First-principles data

## LaMg2ZnP3 (space group P63/mmc)
r2SCAN results
average frequency weighted by the La partial VDOS: 113 cm-1
average frequency weighted by the Mg partial VDOS: 233 cm-1
average frequency weighted by the Zn partial VDOS: 128 cm-1
average frequency weighted by the P partial VDOS: 253 cm-1

## monoclinic Ag2In2TeS3 (space group C2, No. 5)
r2SCAN+rVV10 results
average frequency weighted by the Ag partial VDOS: 69 cm-1
average frequency weighted by the In partial VDOS: 121 cm-1
average frequency weighted by the Te partial VDOS: 112 cm-1
average frequency weighted by the S partial VDOS: 245 cm-1

## trigonal CaAl12Si4O27 (space group P-3, No. 147)
r2SCAN results
average frequency weighted by the Ca partial VDOS: 151 cm-1
average frequency weighted by the Al partial VDOS: 434 cm-1
average frequency weighted by the Si partial VDOS: 561 cm-1
average frequency weighted by the O partial VDOS: 550 cm-1

## monoclinic RhTeCl (space group C2/m, No. 12)
r2SCAN+rVV10 results
average frequency weighted by the Rh partial VDOS: 177 cm-1
average frequency weighted by the Te partial VDOS: 141 cm-1
average frequency weighted by the Cl partial VDOS: 183 cm-1

## tetragonal SrMn2P2 (space group I4/mmm, No. 139)
r2SCAN results
average frequency weighted by the Sr partial VDOS: 91 cm-1
average frequency weighted by the Mn partial VDOS: 187 cm-1
average frequency weighted by the P partial VDOS: 250 cm-1

## Ca3Ga3SbSi2O14 (space group P321)
r2SCAN results
average frequency weighted by the Ca partial VDOS: 187 cm-1
average frequency weighted by the Ga partial VDOS: 252 cm-1
average frequency weighted by the Sb partial VDOS: 246 cm-1
average frequency weighted by the Si partial VDOS: 588 cm-1
average frequency weighted by the O partial VDOS: 481 cm-1

## Hg3BeTe4 (space group P-43m)
r2SCAN+rVV10 results
average frequency weighted by the Hg partial VDOS: 60 cm-1
average frequency weighted by the Be partial VDOS: 383 cm-1
average frequency weighted by the Te partial VDOS: 111 cm-1

## triclinic Ga2CrS4 (space group P-1, No. 2)
r2SCAN+rVV10 results
average phonon frequency: 222 cm-1
equivalent Debye temperature for the first phonon frequency moment: 426 K
maximum phonon gap: 34 cm-1
ZPE: 41.3 meV atom⁻¹
gravimetric heat capacity at constant volume (298 K): 0.489 J/g·K

## calcium ferrite-type magnesium aluminium oxide (space group Pnma, No. 62)
r2SCAN results
average frequency weighted by the Mg partial VDOS: 279 cm-1
average frequency weighted by the Al partial VDOS: 442 cm-1
average frequency weighted by the O partial VDOS: 513 cm-1

## tetragonal GeS2 (germanium disulphide) (space group I-42d, No. 122)
r2SCAN results
average frequency weighted by the Ge partial VDOS: 207 cm-1
average frequency weighted by the S partial VDOS: 249 cm-1

## cubic Tm3Au3Sb4 (space group I-43d, No. 220)
r2SCAN results
average frequency weighted by the Tm partial VDOS: 84 cm-1
average frequency weighted by the Au partial VDOS: 90 cm-1
average frequency weighted by the Sb partial VDOS: 123 cm-1

## tetragonal SrCaFe2As2F2 (space group P4mm, No. 99)
r2SCAN results
average frequency weighted by the Sr partial VDOS: 133 cm-1
average frequency weighted by the Ca partial VDOS: 180 cm-1
average frequency weighted by the Fe partial VDOS: 189 cm-1
average frequency weighted by the As partial VDOS: 165 cm-1
average frequency weighted by the F partial VDOS: 258 cm-1

## rhombohedral CdAlSbS (space group R3m, No. 160)
r2SCAN+rVV10 results
average frequency weighted by the Cd partial VDOS: 92 cm-1
average frequency weighted by the Al partial VDOS: 301 cm-1
average frequency weighted by the Sb partial VDOS: 125 cm-1
average frequency weighted by the S partial VDOS: 238 cm-1

## CsInP2O7 (space group P21/c)
r2SCAN results
average frequency weighted by the Cs partial VDOS: 65 cm-1
average frequency weighted by the In partial VDOS: 176 cm-1
average frequency weighted by the P partial VDOS: 645 cm-1
average frequency weighted by the O partial VDOS: 508 cm-1

## BaTa2F12 (space group P1)
r2SCAN results
average frequency weighted by the Ba partial VDOS: 90 cm-1
average frequency weighted by the Ta partial VDOS: 181 cm-1
average frequency weighted by the F partial VDOS: 315 cm-1

## NaVS2 (space group R3m)
r2SCAN results
average frequency weighted by the Na partial VDOS: 164 cm-1
average frequency weighted by the V partial VDOS: 190 cm-1
average frequency weighted by the S partial VDOS: 242 cm-1